DFT results

Formula	Symmetry	Case	Theory	Remark	Result
PdRh3	P-6m2	-	LDA	-	density of states within about 0.2 eV of the Fermi level 1.768 states/eV per atom; mean Fermi velocity 3.112 10⁵ m/s
MgCd3S4	R3m	-3% biaxial strain in the (10-10) plane	PET-OMAD-S (machine-learned potential)	without LO-TO splitting	highest zone-center phonon frequency 374 cm⁻¹
Li2SiSSe2	Cmc2_1	-	HSE06	-	formation energy -1.04 eV per atom
CrB-type nickel monoboride	-	-	PBEsol+DMFT	-	largest lasting moment of a d shell in the paramagnet 0.028 μB; largest instantaneous moment of a d shell 1.054 μB; mass enhancement of the quasiparticles 1.166